Computed values

| crystal | symmetry | case | method | remark | result |
|---|---|---|---|---|---|
| Fe2Ni3 | No. 12 | (100)-oriented surface, 7.2 Å thick | EAM (force field) | - | surface energy per unit area 1.72 J/m^2 |
| distrontium copper trioxide | No. 71 | (001)-oriented surface, 12.5 Å thick | DFT-PBE | doubtful: it includes the strain energy of another functional's geometry | surface energy per unit area 0.53 J/m^2 |
| α-tin(II) selenide | No. 62 | substitutional Al on the Sn site, doped with 12.5% aluminum | rev-vdW-DF2 | - | net spin magnetisation per cell 1 μ_B; largest atomic spin magnetic moment 0.142 μ_B |
| BAlAsSb | No. 156 | (11-20)-oriented surface, 3.8 Å thick | DFT (LDA) | - | calculated band gap 0.71 eV |
| ZrNbCN | No. 160 | substitutional S on the N site, doped with 14.3% sulfur | DFT (LDA) | - | D(E) averaged from about 0.4 eV below to about 0.4 eV above EF 0.331 states/eV per atom |
| CrO2 | - | (001) film, about 7 Å thick | DFT-PBEsol | - | D(E) averaged from about 0.2 eV below to about 0.2 eV above EF 0.167 states/eV per atom; near-EF spin polarization 82.99 %; largest atomic spin magnetic moment 2.609 μ_B |
| ordered In0.5Al0.5Sb | No. 160 | (11-20)-oriented surface, 4.5 Å thick | DFT-PBE | - | VBM depth below vacuum 4.94 eV |
| Fe3Co2Ni | No. 123 | - | LDA (VWN) | - | net magnetization 2.05 Bohr magnetons per atom |